First-principles data

| formula | symmetry | method | result |
|---|---|---|---|
| Sc4SnSbTe2 | P2/m | r2SCAN+rVV10 | 3d-projected electron count per Sc site in the occupied bands 1.8; DOS-weighted average of E − E_F over occupied Sc 3d states -2.60 eV; 5s-projected electron count per Sn site in the occupied bands 1.5; DOS-weighted average of E − E_F over occupied Sn 5s states -7.70 eV; 5p-projected electron count per Sn site in the occupied bands 3.4; DOS-weighted average of E − E_F over occupied Sn 5p states -2.08 eV |
| Pt2IrO6 | C2/m | r2SCAN+rVV10 | 5d-projected electron count per Pt site in the occupied bands 7.6; Pt 5d-band center vs. VBM (occupied states) -3.95 eV; 5d-projected electron count per Ir site in the occupied bands 6.7; Ir 5d-band center vs. VBM (occupied states) -2.99 eV; 2p-projected electron count per O site in the occupied bands 4.8; O 2p-band center vs. VBM (occupied states) -4.56 eV |
| Mg9Y2Ba | R-3m, No. 166 | r²SCAN | 5p-projected electron count per Ba site in the occupied bands 6.0; DOS-weighted average of E − E_F over occupied Ba 5p states -13.88 eV; 4d-projected electron count per Y site in the occupied bands 2.4; DOS-weighted average of E − E_F over occupied Y 4d states -1.04 eV |
| C8H6FNO | P2_1, No. 4 | r2SCAN+rVV10 | 2p-projected electron count per C site in the occupied bands 2.6; C 2p-band center vs. VBM (occupied states) -5.53 eV; 1s-projected electron count per H site in the occupied bands 0.6; H 1s-band center vs. VBM (occupied states) -6.68 eV; 2p-projected electron count per O site in the occupied bands 4.7; O 2p-band center vs. VBM (occupied states) -3.89 eV |
| LaRh2PdGa4 | R-3m | r²SCAN | 5d-projected electron count per La site in the occupied bands 2.1; DOS-weighted average of E − E_F over occupied La 5d states -2.04 eV; 4f-projected electron count per La site in the occupied bands 0.1; DOS-weighted average of E − E_F over occupied La 4f states -1.36 eV; 4d-projected electron count per Rh site in the occupied bands 8.4; DOS-weighted average of E − E_F over occupied Rh 4d states -2.66 eV |
| CoFe2Ti3 | P-3m1, No. 164 | r²SCAN | 3d-projected electron count per Ti site in the occupied bands 2.9; DOS-weighted average of E − E_F over occupied Ti 3d states -2.18 eV; 3d-projected electron count per Fe site in the occupied bands 6.9; DOS-weighted average of E − E_F over occupied Fe 3d states -1.87 eV; 3d-projected electron count per Co site in the occupied bands 7.8; DOS-weighted average of E − E_F over occupied Co 3d states -2.46 eV |
| SnIn5Sr2 | I4mm, No. 107 | r²SCAN | 5s-projected electron count per In site in the occupied bands 1.3; DOS-weighted average of E − E_F over occupied In 5s states -5.15 eV; 5p-projected electron count per In site in the occupied bands 2.1; DOS-weighted average of E − E_F over occupied In 5p states -2.50 eV; 5s-projected electron count per Sn site in the occupied bands 1.5; DOS-weighted average of E − E_F over occupied Sn 5s states -6.97 eV |
| GaIn6Mg | P4/mmm, No. 123 | r²SCAN | 5s-projected electron count per In site in the occupied bands 1.3; DOS-weighted average of E − E_F over occupied In 5s states -4.77 eV; 5p-projected electron count per In site in the occupied bands 1.9; DOS-weighted average of E − E_F over occupied In 5p states -3.61 eV; 4s-projected electron count per Ga site in the occupied bands 1.5; DOS-weighted average of E − E_F over occupied Ga 4s states -4.81 eV |
| RaPuS3 | Pnma | r2SCAN+rVV10 | 6d-projected electron count per Pu site in the occupied bands 2.5; 5f-projected electron count per Pu site in the occupied bands 5.1; Pu 5f-band center vs. VBM (occupied states) -1.26 eV; 3p-projected electron count per S site in the occupied bands 4.7; S 3p-band center vs. VBM (occupied states) -1.85 eV |
| NiFe3Sn2P6O24 | R3, No. 146 | r2SCAN+U | 5p-projected electron count per Sn site in the occupied bands 0.9; Sn 5p-band center vs. VBM (occupied states) -7.95 eV; 3p-projected electron count per P site in the occupied bands 1.0; P 3p-band center vs. VBM (occupied states) -7.23 eV; 2p-projected electron count per O site in the occupied bands 5.0; O 2p-band center vs. VBM (occupied states) -5.08 eV |
| UCeK2O6 | Fm-3m, No. 225 | r²SCAN | 3p-projected electron count per K site in the occupied bands 6.0; K 3p-band center vs. VBM (occupied states) -11.91 eV; 5d-projected electron count per Ce site in the occupied bands 1.4; Ce 5d-band center vs. VBM (occupied states) -2.55 eV; 4f-projected electron count per Ce site in the occupied bands 0.9; Ce 4f-band center vs. VBM (occupied states) -1.18 eV |
| MoTiZrO6 | Pc, No. 7 | r2SCAN+U | 4d-projected electron count per Zr site in the occupied bands 1.7; Zr 4d-band center vs. VBM (occupied states) -4.65 eV; 3d-projected electron count per Ti site in the occupied bands 1.8; Ti 3d-band center vs. VBM (occupied states) -4.54 eV; 4d-projected electron count per Mo site in the occupied bands 3.7; Mo 4d-band center vs. VBM (occupied states) -3.80 eV |
| Ni12BaB6 | R-3m, No. 166 | r²SCAN | 5p-projected electron count per Ba site in the occupied bands 6.0; DOS-weighted average of E − E_F over occupied Ba 5p states -12.91 eV; 3d-projected electron count per Ni site in the occupied bands 8.8; DOS-weighted average of E − E_F over occupied Ni 3d states -2.40 eV; 2p-projected electron count per B site in the occupied bands 2.8; DOS-weighted average of E − E_F over occupied B 2p states -4.44 eV |
| Li3VS4 | P-43m | r2SCAN+rVV10 | 3d-projected electron count per V site in the occupied bands 3.8; V 3d-band center vs. VBM (occupied states) -2.06 eV; 3p-projected electron count per S site in the occupied bands 4.8; S 3p-band center vs. VBM (occupied states) -1.53 eV |
| ZnPdRhSc | F-43m, No. 216 | r²SCAN | 3d-projected electron count per Sc site in the occupied bands 1.9; DOS-weighted average of E − E_F over occupied Sc 3d states -2.99 eV; 4d-projected electron count per Rh site in the occupied bands 8.6; DOS-weighted average of E − E_F over occupied Rh 4d states -2.70 eV; 4d-projected electron count per Pd site in the occupied bands 9.3; DOS-weighted average of E − E_F over occupied Pd 4d states -3.94 eV |
| Ba3ZrNb4O15 | P4bm | r²SCAN | 2p-projected electron count per O site in the occupied bands 5.0; O 2p-band center vs. VBM (occupied states) -2.32 eV |